Calculated properties

HSE06+BSE gives AlNbO4 in F-43m (at 8 GPa) an excitation energy of the lowest-lying bright excitonic state of 4.244 eV and a refractive index n at 589 nm with electron-hole interaction of 1.628.
HSE06+BSE predicts that TiIn$_{2}$CaO$_{6}$ in R3 (at 3 GPa) has an excitation energy of the lowest-lying bright excitonic state of 4.023 eV and a refractive index n at 589 nm with electron-hole interaction of 2.257.
HSE06+BSE gives B-tantalum pentoxide (-0.5% biaxial strain parallel to (001)) an excitation energy of the lowest-lying bright excitonic state of 4.428 eV and a refractive index n at 589 nm with electron-hole interaction of 2.405. In the lab, unstrained Ta2O5 (phase not stated) shows a refractive index of 2.27 (at 488 nm).
HSE06+BSE gives delafossite copper aluminum oxide in R-3m an excitation energy of the lowest-lying bright excitonic state of 3.582 eV and a refractive index n at 589 nm with electron-hole interaction of 2.471.